{"compound": "the reaction Rh(C2H4)2(Cp)* → Rh(C2H4)2* + (Cp)* on Rh(111) precovered with 1.9 (Cp) per nm²", "system": "1.57 nm² cell", "method": "r²SCAN+rVV10//rev-vdW-DF2", "remark": "the same calculation in rev-vdW-DF2 missed its lab check on clean surfaces' barriers; the energy of spin polarization is rev-vdW-DF2's; only an estimate, as no saddle converged; the slab's lower magnetic state isn't used", "energy barrier for the surface reaction from the adsorbed initial state [eV]": 0.88}
{"compound": "*Al(C₂H₅)₃F → *Al(C₂H₅)₃ + *F on the Al/Ru-terminated RuAl(110) facet", "method": "optB88-vdW//rev-vdW-DF2", "remark": "the same calculation in rev-vdW-DF2 missed its lab check; a bond is so stretched that an adsorbate may be little more than its pieces", "energy barrier for the surface reaction from the adsorbed initial state [eV]": 0.25}
{"compound": "conversion of adsorbed CH₃CH₂OH to adsorbed CH₃CH₂O plus adsorbed hydrogen on Ru(0001) covered beforehand by 1.3 hfac per nm²", "system": "1.59 nm² cell, hfac: hexafluoroacetylacetonate", "method": "optB88-vdW//rev-vdW-DF2", "remark": "the same calculation in rev-vdW-DF2 missed its lab check on clean surfaces' barriers; the barrier may be too high, as the path starts above the reactants' lowest state", "energy barrier for the surface reaction from the adsorbed initial state [eV]": 1.29, "activation energy of the reverse reaction from the separately adsorbed products [eV]": 1.66}
{"compound": "Si₂H₆* dissociation to SiH₃SiH₂* + H* on the Ni/Si termination of NiSi(111), EtCp-precovered at 1.9 nm⁻²", "system": "simulation cell of 1.54 nm² in the surface plane", "method": "r²SCAN+rVV10//rev-vdW-DF2", "remark": "the same calculation in rev-vdW-DF2 missed its lab check on clean surfaces' barriers; the top lies below the separated reactants or products", "energy barrier for the surface reaction from the adsorbed initial state [eV]": -0.07, "activation energy of the reverse reaction from the separately adsorbed products [eV]": 1.41}
{"compound": "Ir(acac)(CO)₂* → Ir(CO)₂* + acac* on Ir(211) with 2.2 Si per nm² preadsorbed", "system": "1.82 nm² cell, acac: acetylacetonate", "method": "RPBE//rev-vdW-DF2", "remark": "the saddle has no imaginary mode on a rigid slab", "energy barrier for the surface reaction from the adsorbed initial state [eV]": 0.52, "transition-state energy referenced to the vapor-phase reactant [eV]": -0.41}
{"compound": "*MoO₂I₂ → *MoOI₂ + *O on CO*-precovered Mo(110), 10.7 CO* nm⁻²", "system": "simulation cell of 1.12 nm² in the surface plane", "method": "RPBE//rev-vdW-DF2", "remark": "the layer rearranges into a higher form than its reference, and a lower one may exist; the saddle has no imaginary mode on a rigid slab; the reactant is unbound in this method, so this means little", "energy barrier for the surface reaction from the adsorbed initial state [eV]": 0.73}
{"compound": "the reaction CH3CH(CH2)NC(CH3)NC(CH3)CH3* → CH3C(CH3)NC(CH3)NCH(CH2)CH2* + H* on Al-terminated NiAl(100)", "method": "optB88-vdW//rev-vdW-DF2", "remark": "the same calculation in rev-vdW-DF2 missed its lab check", "energy barrier for the surface reaction from the adsorbed initial state [eV]": 1.20}
{"compound": "the reaction Al(iPr-amd)(CH3)* → Al(iPr-amd)* + CH3* on Al/Cu-terminated η2-CuAl(001) (axes b < c < a)", "system": "iPr-amd: N,N'-diisopropylacetamidinate", "method": "RPBE//rev-vdW-DF2", "remark": "the barrier may be far too high, as the path may not begin at the reactant's lowest pose", "energy barrier for the surface reaction from the adsorbed initial state [eV]": 0.19}
{"compound": "surface reaction cyclo[CH(SiI₂)CHCHCHCH]* -> cyclo[CH(SiI)CHCHCHCH]* + I* on the (101̄1) face of hexagonal MoSi₂, Si-terminated", "method": "RPBE//rev-vdW-DF2", "remark": "the surface itself rearranges; the saddle has no imaginary mode on a rigid slab; the barrier may be too low, as DFT didn't follow the whole path", "energy barrier for the surface reaction from the adsorbed initial state [eV]": 0.11}
{"compound": "CNH₂_ads → CNH_ads + H_ads on aluminum-terminated Ni₂Al₃(101̄1)", "method": "RPBE//rev-vdW-DF2", "energy barrier for the surface reaction from the adsorbed initial state [eV]": 1.73}
{"compound": "the reaction Co(iPr-dad)2* → Co(CH3CH(CH3)NCHCNCH(CH3)CH3)(iPr-dad)* + H* on Co/Si-terminated CoSi(100) precovered with 20.5 Co per nm²", "system": "1.56 nm² cell, iPr-dad: 1,4-diisopropyl-1,4-diazabutadiene", "method": "rev-vdW-DF2", "remark": "this method missed its lab check on clean surfaces' barriers; the surface itself rearranges; DFT didn't follow the whole path", "energy barrier for the surface reaction from the adsorbed initial state [eV]": 0.60, "transition-state energy referenced to the vapor-phase reactant [eV]": -3.98}
{"compound": "dissociation of adsorbed Ti(CH₃)₂ into adsorbed Ti(CH₃) and CH₃ on Si-terminated C49 TiSi₂(021) (lattice parameters a < c < b)", "method": "rev-vdW-DF2", "remark": "this method missed its lab check; a bond is so stretched that an adsorbate may be little more than its pieces", "energy barrier for the surface reaction from the adsorbed initial state [eV]": 0.01}